Calculations on a knocked-on silicon atom in disilicon dinitride oxide (Si2N2O) (in sinoite (c < b < a), an atom bonded to 3 N and 1 O in a 200-atom cell at 0 K, recoiling along [0.15 0.22 -1], 48° off-bond, 0.8 Å from the N atom 3.1 Å ahead, one 61.6 eV recoil event) with r2SCAN molecular dynamics yield a number of atoms left out of place (interstitial, shifted or on another element's site) of 2, a number of atoms that took a like atom's site of 1 and a final distance of the struck atom from its site of 0.3 Å.
Calculations on the reaction F(g) → F(surface) on Si(111), with one F on each top Si atom, after adsorbing 5.2 F per nm² (1.15 nm² cell) with HSE06//r2SCAN+rVV10 (remark: r2SCAN+rVV10 missed its lab check on metals; a rebuilt layer, which a real surface needn't reach) yield a mean reaction energy (from zero up to this coverage) of -4.52 eV.